the aqueous cleavage of the Si-O bond of Si(NHSiH3)2(OH)-OSiH3 (a cluster model of silicon oxynitride) by HF, 3 further explicit waters, etchant at 1 mol/L, an alternative to the lowest path found, associative path / ωB97M-V/C-PCM//B3LYP-D4 (remark: this method missed its lab check) / Gibbs free energy barrier at 25 °C (largest rise from the reactants or any preceding minimum): 60.0 kJ/mol
Si-N bond breaking by HF(aq) plus H₃O⁺(aq) in SiCN modeled as a Si(CH₃)₂(NH₂)-NHSiH₃ cluster, 3 extra explicit H2O, [preassociated etchant] = 1 M, associative mechanism / ωB97M-V/SMD//B3LYP-D4 (remark: this method missed its lab check; ωB97M-V's Si-N barriers are far below those from measured etch rates) / Gibbs free energy barrier at 25 °C (largest rise from the reactants or any preceding minimum): 27.2 kJ/mol / log10(k_Eyring/s⁻¹) per bond at 25 °C with 1 mol/L pre-associated etchant: 8.0
the aqueous cleavage of the Si-N bond of Si(NHSiH3)(NH2)2-NHSiH3 (a cluster model of silicon nitride) by acid hydrolysis with H3O⁺, 3 further explicit waters, etchant at 1 mol/L, associative path / PBE0-D3(BJ)/SMD//B3LYP-D4 (remark: this method missed its lab check; probably overstates the barrier, as another protonated group would leave first; ωB97M-V's Si-N barriers are far below those from measured etch rates) / Gibbs free energy barrier at 25 °C (largest rise from the reactants or any preceding minimum): 60.2 kJ/mol / log10 of the Eyring rate constant per bond (s⁻¹) at 25 °C and 1 M etchant: 2.2
reaction in which aqueous F⁻ cleaves the Si-Cl bond of SiH₃-Cl, 3 additional explicit water molecules, 1 M etchant, associative mechanism / DLPNO-CCSD(T)/CBS//B3LYP-D4 plus ωB97M-V/SMD solvation (remark: this method missed its lab check; rough, as its top isn't a saddle) / Gibbs free energy barrier at 25 °C (largest rise from the reactants or any preceding minimum): 31.4 kJ/mol / log10 of the Eyring rate constant per bond (s⁻¹) at 25 °C and 1 M etchant: 7.3
Ge–Ge bond cleavage by water in the Ge cluster model Ge(GeH₃)(OH)₂-GeH₃ in the aqueous phase, +3 explicit H2O, pure H2O, direct, no adduct, not the lowest path found / ωB97M-V/C-PCM//B3LYP-D4 (remark: this method missed its lab check; ωB97M-V's barriers for Ge and SiGe are far above those from measured etch rates) / Gibbs free energy barrier at 25 °C (largest rise from the reactants or any preceding minimum): 140.0 kJ/mol
aqueous cleavage of the Si-P bond of SiH2(OH)-PH2 (a cluster model of phosphorus-doped silicon) by HF2⁻, 3 additional explicit water molecules, 1 M etchant, associative mechanism / ωB97M-V/C-PCM//B3LYP-D4 (remark: this method missed its lab check; rough, as its top isn't a saddle) / Gibbs free energy barrier at 25 °C (largest rise from the reactants or any preceding minimum): 56.6 kJ/mol / log10 of the Eyring rate constant per bond (s⁻¹) at 25 °C and 1 M etchant: 2.9
aqueous cleavage of the Si-Si bond of Si(OSiH3)2(SiH3)-SiH3 (a cluster model of silicon under its native oxide) by HF, 3 additional explicit waters, etchant concentration 1 mol/L, associative mechanism, alternative to the lowest-energy path located / PBE0-D3(BJ)/SMD//B3LYP-D4 (remark: this method missed its lab check) / Gibbs free energy barrier at 25 °C (largest rise from the reactants or any preceding minimum): 92.0 kJ/mol
Si(OSiH₃)₂(CH₃)–OSiH₃ + H₃PO₄ (aqueous Si–O cleavage, low-k organosilicate cluster model), microsolvated by 3 extra waters, 1 mol/L etchant, direct reaction without forming an adduct, not the most favorable path found / LC-ωPBE-D3(BJ)/SMD//B3LYP-D4 (remark: this method missed its lab check) / Gibbs free energy barrier at 25 °C (largest rise from the reactants or any preceding minimum): 92.5 kJ/mol
splitting of the Ge–H bond in GeH(GeH₃)₂–H (a cluster mimicking Ge) on reaction with HCl under aqueous conditions, 3 additional explicit water molecules, 1 M preassociated etchant, direct pathway without adduct formation / PBE0-D3(BJ)/SMD//B3LYP-D4 (remark: this method missed its lab check; ωB97M-V's barriers for Ge and SiGe are far above those from measured etch rates) / Gibbs free energy barrier at 25 °C (largest rise from the reactants or any preceding minimum): 112.7 kJ/mol / log10(k_Eyring/s⁻¹) per bond at 25 °C with 1 mol/L pre-associated etchant: -7.0
cleavage of the Sn–O bond by the oxygen atom of NH₂OH in a Sn(OH)₃-OSn(OH)₃ cluster representing SnO₂ in water, microsolvated by 3 additional H2O, etchant at 1 M, associative route (new group binds the metal first), not the lowest identified / r2SCAN-D4/SMD//B3LYP-D4 (remark: this method missed its lab check; the metal has fewer neighbors than in many solids, so may react far more easily than its film; the metal may hold too few waters; ωB97M-V's barriers on metals are below measured ones; forms with a further bridge, which can be much lower, were left out) / Gibbs free energy barrier at 25 °C (largest rise from the reactants or any preceding minimum): 61.8 kJ/mol
aqueous-phase HF₂⁻-induced scission of the silicon–nitrogen bond in SiH₃-NHSiH₃ (a cluster representing hydrogen-rich nitride or polysilazane), 3 additional explicit waters, etchant concentration 1 mol/L, associative mechanism, alternative to the lowest-energy path located / LC-ωPBE-D3(BJ)/SMD//B3LYP-D4 (remark: this method missed its lab check; rough, as a constrained structure stands in for a saddle; ωB97M-V's Si-N barriers are far below those from measured etch rates) / Gibbs free energy barrier at 25 °C (largest rise from the reactants or any preceding minimum): 56.9 kJ/mol
Ge–Si bond cleavage in Ge(SiH₃)₂(OH)-SiH₃ (a cluster model of SiGe) by OH⁻ in aqueous solution, 3 additional explicit waters, etchant concentration 1 mol/L, associative mechanism, alternative to the lowest-energy path located / PBE0-D3(BJ)/SMD//B3LYP-D4 (remark: this method missed its lab check; rough, as a constrained structure stands in for a saddle; ωB97M-V's barriers for Ge and SiGe are far above those from measured etch rates) / Gibbs free energy barrier at 25 °C (largest rise from the reactants or any preceding minimum): 90.6 kJ/mol
aqueous cleavage of the Si-O bond of Si(OSiH3)2(SiH3)-OSiH3 (a cluster model of silicon's native oxide) by HF, 3 additional explicit water molecules, 1 M etchant, associative mechanism / ωB97M-V/C-PCM//B3LYP-D4 (remark: this method missed its lab check) / Gibbs free energy barrier at 25 °C (largest rise from the reactants or any preceding minimum): 71.7 kJ/mol / log10 of the Eyring rate constant per bond (s⁻¹) at 25 °C and 1 M etchant: 0.2
reaction of the Ta₂O₅ model cluster TaO(OH)₂-OTaO(OH)₂ with HF₂⁻ and NH₄⁺ in water that breaks the Ta–O bond, pathway with the new ligand coordinating to the metal first, 3 additional explicit waters, preformed etchant complex at 1 mol/L / PBE0-D3(BJ)/SMD//B3LYP-D4 (remark: this method missed its lab check; rough, as its top isn't a saddle; the metal has fewer neighbors than in many solids, so may react far more easily than its film; the metal may hold too few waters; ωB97M-V's barriers on metals are below measured ones; forms with a further bridge, which can be much lower, were left out) / Gibbs free energy barrier at 25 °C (largest rise from the reactants or any preceding minimum): 60.6 kJ/mol / log10(k_Eyring/s⁻¹) per bond at 25 °C with 1 mol/L pre-associated etchant: 2.2
the aqueous oxidation of the Si-Si bond of SiH2(OH)-SiF3 (a cluster model of silicon) by HO2⁻, 3 further explicit waters, etchant at 1 mol/L, an alternative to the lowest path found, multistep oxidation / PBE0-D3(BJ)/SMD//B3LYP-D4 (remark: this method missed its lab check) / Gibbs free energy barrier at 25 °C (largest rise from the reactants or any preceding minimum): 23.2 kJ/mol
the aqueous cleavage of the B-O bond of B(OH)2-OSi(OH)3 (a cluster model of borosilicate glass) by HF with acetic acid, 3 further explicit waters, etchant at 1 mol/L, its parts already together, associative path / r2SCAN-D4/SMD//B3LYP-D4 (remark: this method missed its lab check) / Gibbs free energy barrier at 25 °C (largest rise from the reactants or any preceding minimum): 31.8 kJ/mol / log10(k_Eyring/s⁻¹) per bond at 25 °C with 1 mol/L pre-associated etchant: 7.2
the aqueous cleavage of the Si-N bond of Si(NH2)2F-NHSiH3 (a cluster model of silicon nitride) by NH2O⁻, 3 further explicit waters, etchant at 1 mol/L, associative path / r2SCAN-D4/SMD//B3LYP-D4 (remark: this method missed its lab check; probably overstates the barrier, as another protonated group would leave first; ωB97M-V's Si-N barriers are far below those from measured etch rates) / ΔG‡ at 25 °C (maximum rise in G from the reactants or any prior on- or off-path minimum): 59.8 kJ/mol / log10 of the Eyring rate constant per bond (s⁻¹) at 25 °C and 1 M etchant: 2.3
cleavage of the Ti–O bond by the oxygen atom of NH₂OH in a Ti(OH)₃-OTi(OH)₃ cluster representing TiO₂ in water, microsolvated by 3 additional H2O, etchant at 1 M, associative route (new group binds the metal first), not the lowest identified / LC-ωPBE-D3(BJ)/SMD//B3LYP-D4 (remark: this method missed its lab check; the metal has fewer neighbors than in many solids, so may react far more easily than its film; the metal may hold too few waters; ωB97M-V's barriers on metals are below measured ones; forms with a further bridge, which can be much lower, were left out) / Gibbs free energy barrier at 25 °C (largest rise from the reactants or any preceding minimum): 38.2 kJ/mol
the aqueous cleavage of the Hf-O bond of Hf(OH)3-OZr(OH)3 (a cluster model of doped or mixed HfO2) by HF with H3O⁺, 3 further explicit waters, etchant at 1 mol/L, its parts already together, an alternative to the lowest path found, a path on which the metal first binds the new group / LC-ωPBE-D3(BJ)/SMD//B3LYP-D4 (remark: this method missed its lab check; the metal has fewer neighbors than in many solids, so may react far more easily than its film; the metal may hold too few waters; ωB97M-V's barriers on metals are below measured ones; forms with a further bridge, which can be much lower, were left out) / Gibbs free energy barrier at 25 °C (largest rise from the reactants or any preceding minimum): 77.0 kJ/mol
the aqueous cleavage of the Si-N bond of Si(NHSiH3)2(NH2)-NH2 (a cluster model of silicon nitride) by HF with H3O⁺, 3 further explicit waters, etchant at 1 mol/L, its parts already together, associative path / DLPNO-CCSD(T)/CBS//B3LYP-D4 plus ωB97M-V/SMD solvation (remark: this method missed its lab check; rough, as its top isn't a saddle; ωB97M-V's Si-N barriers are far below those from measured etch rates) / Gibbs free energy barrier at 25 °C (largest rise from the reactants or any preceding minimum): 38.2 kJ/mol / log10(k_Eyring/s⁻¹) per bond at 25 °C with 1 mol/L pre-associated etchant: 6.1
aqueous GeH(SiH₃)(OH)-SiH₃ + HF reaction (Ge–Si cleavage, SiGe cluster model), 3 additional explicit water molecules, 1 M etchant, associative mechanism / ωB97M-V/C-PCM//B3LYP-D4 (remark: this method missed its lab check; ωB97M-V's barriers for Ge and SiGe are far above those from measured etch rates) / Gibbs free energy barrier at 25 °C (largest rise from the reactants or any preceding minimum): 164.0 kJ/mol / log10 of the Eyring rate constant per bond (s⁻¹) at 25 °C and 1 M etchant: -15.9
aqueous-phase hydrolysis of the Si-O linkage by water in the Si(OH)₂F-OSiH₃ cluster representing SiO₂, alt. to lowest path found, associative mechanism, pure H₂O, 3 additional explicit H₂O / LC-ωPBE-D3(BJ)/SMD//B3LYP-D4 (remark: this method missed its lab check) / Gibbs free energy barrier at 25 °C (largest rise from the reactants or any preceding minimum): 64.5 kJ/mol
the aqueous cleavage of the Si-N bond of Si(NH2)3-NHSiH3 (a cluster model of silicon nitride) by NH2OH (by its O), 3 further explicit waters, etchant at 1 mol/L, associative path / ωB97M-V/C-PCM//B3LYP-D4 (remark: this method missed its lab check; ωB97M-V's Si-N barriers are far below those from measured etch rates) / Gibbs free energy barrier at 25 °C (largest rise from the reactants or any preceding minimum): 88.1 kJ/mol / log10 of the Eyring rate constant per bond (s⁻¹) at 25 °C and 1 M etchant: -2.6
the aqueous cleavage of the Si-C bond of Si(OSiH3)(OH)2-CH3 (a cluster model of a low-k organosilicate) by acid hydrolysis with H3O⁺, 3 further explicit waters, etchant at 1 mol/L, an alternative to the lowest path found, direct path with no adduct / r2SCAN-D4/SMD//B3LYP-D4 (remark: this method missed its lab check; probably too high, as the hydronium must stay beside the bond) / Gibbs free energy barrier at 25 °C (largest rise from the reactants or any preceding minimum): 174.1 kJ/mol
aqueous cleavage of the Si-O bond of Si(OSiH3)2(SiH3)-OSiH3 (a cluster model of silicon's native oxide) by OH⁻, 3 additional explicit water molecules, 1 M etchant, associative mechanism / ωB97M-V/C-PCM//B3LYP-D4 (remark: this method missed its lab check) / Gibbs free energy barrier at 25 °C (largest rise from the reactants or any preceding minimum): 46.8 kJ/mol / log10 of the Eyring rate constant per bond (s⁻¹) at 25 °C and 1 M etchant: 4.6
HF₂⁻-mediated Si–N bond breaking in the Si(NHSiH₃)(OH)₂-NHSiH₃ cluster model of silicon nitride in water, 3 additional explicit waters, etchant concentration 1 mol/L, associative mechanism, alternative to the lowest-energy path located / LC-ωPBE-D3(BJ)/SMD//B3LYP-D4 (remark: this method missed its lab check; ωB97M-V's Si-N barriers are far below those from measured etch rates) / Gibbs free energy barrier at 25 °C (largest rise from the reactants or any preceding minimum): 59.7 kJ/mol
aqueous cleavage of the Ga-O bond of Ga(OH)2(H2O)-OZn(OH)(H2O)2 (a cluster model of an oxide of In, Ga, Zn or Sn, such as IGZO or ITO) by oxalic acid, explicit solvation by 3 further H2O, 1 mol dm⁻³ etchant, mechanism in which the metal first coordinates the new ligand / PBE0-D3(BJ)/SMD//B3LYP-D4 (remark: this method missed its lab check; rough, as its top isn't a saddle; the metal has fewer neighbors than in many solids, so may react far more easily than its film; the metal may hold too few waters; ωB97M-V's barriers on metals are below measured ones; forms with a further bridge, which can be much lower, were left out) / Gibbs free energy barrier at 25 °C (largest rise from the reactants or any preceding minimum): 36.0 kJ/mol / log10 of the Eyring rate constant per bond (s⁻¹) at 25 °C and 1 M etchant: 6.5
aqueous VO(OH)₂-OVO(OH)₂ + HF reaction (V–O cleavage, V₂O₅ cluster model), explicit solvation by 3 further H2O, 1 mol dm⁻³ etchant, mechanism in which the metal first coordinates the new ligand / ωB97M-V/SMD//B3LYP-D4 (remark: this method missed its lab check; the metal has fewer neighbors than in many solids, so may react far more easily than its film; the metal may hold too few waters; ωB97M-V's barriers on metals are below measured ones; forms with a further bridge, which can be much lower, were left out) / Gibbs free energy barrier at 25 °C (largest rise from the reactants or any preceding minimum): 55.9 kJ/mol / log10 of the Eyring rate constant per bond (s⁻¹) at 25 °C and 1 M etchant: 3.0
aqueous-phase hydrolysis of the Ge-Si linkage by water in the GeF₃-SiH₃ cluster representing SiGe, +3 explicit H2O, pure H2O, associative / LC-ωPBE-D3(BJ)/SMD//B3LYP-D4 (remark: this method missed its lab check; ωB97M-V's barriers for Ge and SiGe are far above those from measured etch rates) / Gibbs free energy barrier at 25 °C (largest rise from the reactants or any preceding minimum): 187.4 kJ/mol / log₁₀(k_TST/s⁻¹) per bond (pure H₂O, 25 °C): -20.0
aqueous cleavage of the In-N bond of [In(OH)3-NH2]⁻ (a cluster model of InN in an alkali) by F⁻, explicit solvation by 3 further H2O, 1 mol dm⁻³ etchant, mechanism in which the metal first coordinates the new ligand / DLPNO-CCSD(T)/CBS//B3LYP-D4 plus ωB97M-V/SMD solvation (remark: this method missed its lab check; continuum solvation is poor at so high a charge; the metal has fewer neighbors than in many solids, so may react far more easily than its film; the metal may hold too few waters; ωB97M-V's barriers on metals are below measured ones) / Gibbs free energy barrier at 25 °C (largest rise from the reactants or any preceding minimum): 25.7 kJ/mol / log10 of the Eyring rate constant per bond (s⁻¹) at 25 °C and 1 M etchant: 8.3
Si(GeH₃)₂F-GeH₃ + H₂O₂ reaction in water (Si–Ge bond oxidation, cluster model of SiGe), explicit solvation by 3 extra waters, 1 molar etchant, oxidation in more than one elementary step / ωB97M-V/SMD//B3LYP-D4 (remark: this method missed its lab check; ωB97M-V's barriers for Ge and SiGe are far above those from measured etch rates) / Gibbs free energy barrier at 25 °C (largest rise from the reactants or any preceding minimum): 89.3 kJ/mol / log10 of the Eyring rate constant per bond (s⁻¹) at 25 °C and 1 M etchant: -2.8 / log_10 of the second-order transition-state theory rate constant per bond in M⁻¹ s⁻¹ (25 °C, dilute limit): -2.8
the aqueous cleavage of the Si-B bond of Si(OH)3-BH3⁻ (a cluster model of boron-doped silicon) by OH⁻, 3 further explicit waters, etchant at 1 mol/L, an alternative to the lowest path found, dissociative path / ωB97M-V/C-PCM//B3LYP-D4 (remark: this method missed its lab check; continuum solvation is poor at so high a charge) / Gibbs free energy barrier at 25 °C (largest rise from the reactants or any preceding minimum): 163.1 kJ/mol